Within r2SCAN+rVV10 on rev-vdW-DF2 geometries, an ordered monolayer of the sulfonic acid C12H26O3S (R-SO3H → RSO3* + H*, R = dodecyl, H* on a surface anion) on bare (10-10) surface of AlN (packing density 2.59 molecules/nm², 2 per supercell) (remark: not checked against measurements) is found to have a monolayer formation energy per molecule from the uncoated substrate and the vapor (negative values favorable) of -6.09 eV. Within r2SCAN, Ga-on-Si substitution near the Si3N4/polar GaN interfaces (depth 4.0 Å in a-Si3N4 from interface 1 with the Ga face (0001) of GaN, site with 4 N neighbours) (remark: one site in one model; shallow levels aren't counted; its rebonding leaves an atom further out short of a bond) is found to have a lowest-energy charge state with the Fermi level at the GaN valence band edge of 1 e and a thermodynamically stable charge state at E_F = E_CBM in GaN of -1 e. An Y–N defect pair (YZr–NO) in HfZrO4 (hafnium zirconate) in Pc (polar orthorhombic phase, Hf and Zr in alternate (001) planes, charge +3, spin 1/2, on the O site with 1 Hf and 2 Zr at a mean 2.11 Å, about C1 symmetry, nucleus: Zr with 7 O at 2.07 to 2.36 Å, 3.2 Å from the atom with the most spin) was studied in HSE06, where its ⁹¹Zr quadrupole coupling constant C_Q equals 34.2 MHz, its EFG asymmetry (V_xx − V_yy)/V_zz equals 0.73, its Voronoi atomic spin population ρ equals 0.008 electrons, its N_s↑ − N_s↓ in the atom's PAW sphere equals 0.002 electrons, its p-orbital spin population in the atom's PAW sphere equals 0.001 electrons and its d contribution to the site's PAW-sphere spin magnetisation equals 0.003 electrons. Substitutional Cr on the Ce site (CrCe) in fluorite cerium(IV) oxide was studied in r2SCAN with HSE06 band edges (remark: a charge may not be stable; less sure for a partly filled d or f shell; a lower state may be missing; r2SCAN misplaces the host's 4f levels; the carriers may be the host's own; the host's gap may be too narrow; this method missed its lab check), where its trap level E_t − E_v (0/2-) equals 3.42 eV and its trap depth E_c − E_t (0/2-) equals 0.21 eV. Within DD-RSH-CAM, substitutional Sn on the Ti site (SnTi) in rutile titania (remark: a charge may not be stable; a further charge may be stable) is found to have a max. stable charge state q of 1 e. a tetragonal KNbO3(001) thin film (space group P4mm) with gold (001) top and bottom electrodes shorted together (16 cation-plane slab terminated by NbO2 at the bottom and KO at the top, Au electrodes (fcc) strained in-plane to the film, abrupt interfaces, single domain, P up (away from the bottom interface), planes counted starting at the interface P points away from) was studied in r2SCAN+rVV10 (remark: not checked against measurements), where its electronic density of states D(E_F) in cation layer 13 equals 0.0010 per eV per cation, its electronic density of states D(E_F) in cation layer 14 equals 3.9e-05 per eV per cation, its electronic density of states D(E_F) in cation layer 15 equals 0.013 per eV per cation and its electronic density of states D(E_F) in cation layer 16 equals 0.015 per eV per cation. a short-circuited TiN(111)/Hf0.5Zr0.5O2(001)/TiN(111) capacitor with a polar Pca2_1 film and Ti-terminated electrodes (8 cation planes thick, ordered alloy, rock-salt TiN strained to fit the film, abrupt single-domain model, polarization counted from cubic fluorite, with Ta in place of all the outermost cations and 1/2 O added for each outermost cation at its top interface) was studied in PBEsol on r2SCAN+rVV10 geometries (remark: not checked against measurements), where its ferroelectric modulation of the two-interface mean electron barrier (P↑ minus P↓) equals 0.16 eV and its excess energy of the P↑ state over the P↓ state equals -0.40 J m⁻². BBr3 + PH3 → BBr2PH2 + HBr (gas-phase protonolysis) was studied in r2SCAN-D4//ωB97X-D3(BJ), where its molar reaction enthalpy Δ_rH at T = 298 K equals 42.7 kJ mol⁻¹. HfS2 in space group P-3m1 doped to 1.7×10²¹ cm⁻³ with As on the S sublattice (5.56% of sites) (layered bulk crystal, periodic neutral dopants, pristine r2SCAN+rVV10 cell, no SOC) was studied in TASK on r2SCAN+rVV10 geometries (remark: not checked against measurements; its carriers are neither clearly free nor bound; the valence band edge is ill-defined), where its computed centroid of the second-lowest minority-spin impurity band in the band gap, measured from the valence band maximum equals 0.51 eV, its computed bottom of the second-lowest minority-spin impurity band in the gap above the valence band edge equals 0.20 eV, its computed second-lowest minority-spin in-gap impurity band, top above E_VBM equals 0.87 eV, its occupancy of the second-lowest minority-spin band of impurity states in the forbidden gap equals 24 %, its As weight of the second-lowest minority-spin in-gap impurity band equals 34 % and its share of the second-lowest minority-spin intragap impurity band carried by the host atoms adjacent to the As dopant equals 21 %. Within r2SCAN, Mg on Ga's site next to a vacancy of Ga in wurtzite GaN in P63mc (net spin 2 μB at charge +2 and 1 μB at charge +1) (remark: the same atoms are lower as another defect; one charge would lose its carrier to a band; such barriers missed their lab check, and real ones can be far lower) is found to have a classical hole capture barrier at charge +1 from the configuration coordinate diagram of 0.15 eV. An O atom (bonded to 2 In and 1 Ga; 3.98 Å from the defect) at an O vacancy (charge +2; the missing O was bonded to 2 In and 1 Ga; nearest metals In at 2.0 Å, In at 2.1 Å, Ga at 2.4 Å, In at 2.9 Å and Ga at 3.4 Å) in amorphous indium-gallium oxide (2:1 In:Ga) was studied in HSE06 on r2SCAN geometries (remark: such values missed their lab check; a learned potential made the glass; includes a lasting rearrangement of the glass), where its NQCC C_Q for ¹⁷O equals 6.34 MHz. HCOOH* → HCOO* + H* on Rh(111) at a MeCp precoverage of 1.9 nm⁻² (lateral cell area: 1.57 nm²) was studied in r2SCAN+rVV10//rev-vdW-DF2 (remark: the same calculation in rev-vdW-DF2 missed its lab check on clean surfaces' barriers; any barrier to entering the layer is left out; the slab's lower magnetic state isn't used), where its apparent activation energy relative to the gas-phase reactant equals -0.62 eV. diffusion of the Si vacancy along the coincidence interface of Si-terminated CoSi2(111) with bcc Ta(110) (5:8 coincidence cell, rotation angle 24.7°, Ta strained by 0.5% and -1.5%) was studied in PBEsol (remark: the same calculation in r2SCAN missed its lab check; an idealized interface), where its migration barrier in the easiest direction minus the bulk's, plus the segregation energy equals -1.16 eV. acidic In–As hydrolysis (cluster: InCl2(H2O)-AsH2, model for: InAs, etchant: aq. H3O⁺) (hydrolysis in 1 M etchant with 3 extra explicit solvent waters) was studied in ωB97M-V/SMD//B3LYP-D4 (remark: this method missed its lab check; the metal has fewer neighbors than in many solids, so may react far more easily than its film; the metal may hold too few waters; ωB97M-V's barriers on metals are below measured ones), where its ΔE‡_elec(gas) contribution to ΔG‡ (25 °C) equals -4.3 kJ mol⁻¹, its implicit-solvent correction to the activation free energy at 25 °C equals 18.2 kJ mol⁻¹, its ΔZPVE term in ΔG‡ (25 °C) equals -1.1 kJ mol⁻¹ and its thermal correction to ΔH‡ at 25 °C (ZPE not included) equals -3.0 kJ mol⁻¹. Within r2SCAN+rVV10, polar orthorhombic (Pca21) ZrO2 with Sr on 3.12% of the cation sites and Nb on 6.25% of the cation sites (stress-free, one quasi-random Zr29Nb2SrO64 cell) is found to have a cell volume normalized per cation site of 34.04 Å³ and a d_polar, anion average, referenced to fluorite sites of 0.289 angstrom. A surface O atom (bonded to H and Hf, and to Hf of the adsorbate; accepting an H bond from O; 0.1 Å above the adsorbate-free surface's top heavy atom) beside intact adsorbed Hf(OiPr)4 on hydroxyl-covered monoclinic HfO2(-111) with OH densities of 2.3 nm⁻² (terminal) and 2.3 nm⁻² (bridging) (areal coverage of 0.57 per square nanometer) was studied in r2SCAN+rVV10, where its bond length d(O-H) equals 0.96 angstrom, its bond length d(O-Hf) equals 2.11 angstrom, its surface–adsorbate O–Hf bond length equals 2.27 angstrom and its r(H···A) as hydrogen-bond acceptor from O–H equals 2.11 angstrom. One impact of a neutral 5 eV H atom on F-bearing amorphous Al2O3, rearranged (projectile launched perpendicular to the surface, aimed to miss fluorine at height 0.7 Å by 1.32 Å and aluminum at depth 0.5 Å by 1.45 Å, 0 K substrate, negative depths lie above the highest host atom) was studied in r2SCAN molecular dynamics (remark: one trajectory, not a mean; a learned potential made the glass), where its kinetic energy of the substrate at t = 13.6 fs equals 0.10 eV, its kinetic energy of the substrate at t = 14.8 fs equals 0.16 eV, its kinetic energy of the substrate at t = 19.1 fs equals 0.36 eV, its kinetic energy of the substrate at t = 23.7 fs equals 0.28 eV, its kinetic energy of the substrate at t = 32.5 fs equals 0.48 eV and its kinetic energy of the substrate at t = 37.2 fs equals 0.35 eV. Within r2SCAN on HSE06 geometries, Mn on Si's site in 3C-SiC in F-43m (3C polytype, charge 0, spin 3/2, about Cs symmetry) is found to have a combined contribution of all carbon atoms to the net spin magnetisation of -0.24 electrons, a combined contribution of all manganese atoms to the net spin magnetisation of 3.01 electrons and a combined contribution of all silicon atoms to the net spin magnetisation of 0.23 electrons. Within r2SCAN, an isolated 0.31 nm thick (010) slab of RhSi (rhodium monosilicide) in Pnma (2-layer slab at 300 K, current in the [001] direction) (remark: not checked against measurements; very sensitive to the Fermi level) is found to have a conductance per unit width in the ballistic limit of 1.70 G₀/nm, a ballistic conductance per unit cross-sectional area of 0.427 ×10¹⁵ S/m², a ballistic conductance per unit area relative to bulk of 1.78 and a σ/σ_bulk in the constant relaxation time approximation with τ = τ_bulk of 1.73. Within G0W0@ωB97X-D3(BJ)//ωB97X-D3(BJ), gaseous GaMe(OSiMe3) (name: methyl(trimethylsiloxo)gallium) (remark: not checked against measurements) is found to have a binding energy of occupied level 1 counted down from the HOMO, degenerate levels counted once of 7.7 eV, a binding energy of occupied level 2 counted down from the HOMO, degenerate levels counted once of 10.2 eV, a binding energy of occupied level 3 counted down from the HOMO, degenerate levels counted once of 10.4 eV, a binding energy of occupied level 4 counted down from the HOMO, degenerate levels counted once of 11.1 eV, a binding energy of occupied level 5 counted down from the HOMO, degenerate levels counted once of 11.7 eV and a binding energy of occupied level 6 counted down from the HOMO, degenerate levels counted once of 11.9 eV. Within r2SCAN, Nb at the coincidence interface of Ru(0001) with Ti-terminated TiN(111) (one solute atom per 1.01 nm², matched at 16:13 surface cells, rotated by 13.9°, TiN strained by 0.3% and 0.3%) (remark: this method missed its lab check; an idealized interface, with no sites tried inside the TiN; the conductor would break within itself first) is found to have a solute-induced change in the work of separation per solute atom in the Rice-Wang model, solute on the TiN side after fracture (negative = embrittling) of 2.09 eV and a segregation-induced change in W_sep per unit area (solute staying on the TiN fracture surface) of 0.33 J m⁻². Within RPBE on rescaled PBEsol geometries, an isolated 1.19 nm thick (0001) slab of Co (cobalt metal) in P6_3/mmc (6 atomic layers thick, top surface covered by an ordered chlorine overlayer at 9.6 atoms nm⁻², T = 300 K, current ∥ [11-20]) (remark: not checked against measurements; the adsorbed atoms are so close that they probably repel and overlap) is found to have a width-normalised ballistic conductance for a chemical potential shift of -0.2 eV of 14.1 G₀/nm, a width-normalised ballistic conductance for a chemical potential shift of -0.1 eV of 13.9 G₀/nm, a width-normalised ballistic conductance for a chemical potential shift of +0.1 eV of 14.4 G₀/nm and a width-normalised ballistic conductance for a chemical potential shift of +0.2 eV of 15.5 G₀/nm. Ir on Pd's site in free-standing monolayer PdSe2 (pentagonal) was studied in dielectric-dependent range-separated hybrid r2SCAN (remark: a charge is only barely stable; such values missed their lab check), where its trap level E_t − E_v (+/0) equals 0.12 eV, its trap depth E_c − E_t (+/0) equals 2.68 eV and its (+1/0) charge transition level relative to the vacuum level equals -6.17 eV. The reaction O-H* + O-Zr(C5H5)(NMe2)2* → (O)2Zr(C5H5)(NMe2)* + HNMe2 (later ligand exchange; following O-H* + ZrCp(NMe2)3 → O-Zr(C5H5)(NMe2)2* + HNMe2; the grafted Zr is bonded to one O and one OH of the surface) on hydroxylated (0001) slab of hexagonal La2O3 bearing 10.0 OH per square nanometer of surface (lateral cell area of 1.20 nm²) was studied in transition-state theory on rev-vdW-DF2//r2SCAN+rVV10 (remark: r2SCAN+rVV10 missed its lab check on barriers; may be largely strain; other bonds change too; the products lie above the transition state), where its decadic logarithm of the kinetic constant in 1/s from the starting configuration of the reaction path at 100 °C equals 11.5, its decadic logarithm of the kinetic constant in 1/s from the starting configuration of the reaction path at 200 °C equals 11.8, its decadic logarithm of the kinetic constant in 1/s from the starting configuration of the reaction path at 300 °C equals 12.0 and its decadic logarithm of the kinetic constant in 1/s from the starting configuration of the reaction path at 400 °C equals 12.2.